Within r²SCAN, Ca5Si4B30 (Cmmm, no. 65) is found to have a surface energy of the most stable facet and termination of 1.36 J/m² and a top-view Si coverage of the most stable facet of 93 %. CsNb16V9Cr12Si6Sb2 (P-6m2, no. 187) was studied in r²SCAN, where its surface energy of the most stable facet and termination equals 0.20 J/m² and its electron work function for the energetically most favorable surface orientation and termination equals 2.22 eV. Within r²SCAN, CsSc6Te8 (P2/m, no. 10) is found to have a surface energy of the most stable facet and termination of 0.16 J/m² and an electron work function for the energetically most favorable surface orientation and termination of 1.22 eV. Ti7Al3B20 (P6/mmm, no. 191) was studied in r²SCAN, where its surface energy of the most stable facet and termination equals 1.24 J/m² and its electron work function for the energetically most favorable surface orientation and termination equals 4.71 eV. Within r²SCAN, Sr2ScW2N6 (I4/mmm, no. 139) is found to have a surface energy of the most stable facet and termination of 0.64 J/m² and an electron work function for the energetically most favorable surface orientation and termination of 1.09 eV. CsTh6Al7Ge2Si9 (P-6m2) was studied in r²SCAN, where its surface energy of the most stable facet and termination equals 0.37 J/m² and its electron work function for the energetically most favorable surface orientation and termination equals 1.18 eV. La4AlN3 (I4mm, no. 107) was studied in r²SCAN, where its surface energy of the most stable facet and termination equals 0.77 J/m² and its electron work function for the energetically most favorable surface orientation and termination equals 2.18 eV. Sc6N5F (C2/m, no. 12) was studied in r²SCAN, where its surface energy of the most stable facet and termination equals 1.50 J/m² and its electron work function for the energetically most favorable surface orientation and termination equals 2.28 eV. Within r²SCAN, Mn4AlB5 (Cmcm, no. 63) (element: Al) is found to have a surface energy of the most stable facet and termination of 1.82 J/m² and an electron work function for the energetically most favorable surface orientation and termination of 4.00 eV. MgSb2 (Immm, no. 71) was studied in r2SCAN+rVV10, where its surface energy of the most stable facet and termination equals 0.47 J/m² and its electron work function for the energetically most favorable surface orientation and termination equals 4.41 eV. Within r²SCAN, Mn2IrB5 (P-3m1, no. 164) (element: Ir) is found to have a surface energy of the most stable facet and termination of 2.48 J/m², an electron work function for the energetically most favorable surface orientation and termination of 4.96 eV and a top-view Ir coverage of the most stable facet of 100 %. Within r2SCAN+rVV10, CsRh2In2 (P4/nmm, no. 129) is found to have a surface energy of the most stable facet and termination of 0.12 J/m² and an electron work function for the energetically most favorable surface orientation and termination of 1.61 eV. Within r²SCAN, KHf6N8 (P2/m, no. 10) is found to have a surface energy of the most stable facet and termination of 0.34 J/m². Within r²SCAN, Sc3As2Se (Immm) is found to have a surface energy of the most stable facet and termination of 0.67 J/m² and an electron work function for the energetically most favorable surface orientation and termination of 3.40 eV. Within r²SCAN, BaSrY26Zn5S23 (P4/mmm, no. 123) is found to have a surface energy of the most stable facet and termination of 0.40 J/m². Within r²SCAN, SrYSc4Ga2Si2S2 (Cmcm) is found to have a surface energy of the most stable facet and termination of 0.37 J/m² and an electron work function for the energetically most favorable surface orientation and termination of 2.19 eV. CsTh6Al7Si11 (P-6m2, no. 187) was studied in r²SCAN, where its surface energy of the most stable facet and termination equals 0.34 J/m². Within r²SCAN, Fe13Al (P4/mmm) (element: Al) is found to have a surface energy of the most stable facet and termination of 1.68 J/m², an electron work function for the energetically most favorable surface orientation and termination of 3.79 eV and a top-view Al coverage of the most stable facet of 44 %. BaSr2La2ThTe6 (P-4m2) was studied in r2SCAN+rVV10, where its surface energy of the most stable facet and termination equals 0.46 J/m². Sc7O6N2 (Fm-3m, no. 225) was studied in r²SCAN, where its surface energy of the most stable facet and termination equals 1.17 J/m² and its electron work function for the energetically most favorable surface orientation and termination equals 1.72 eV.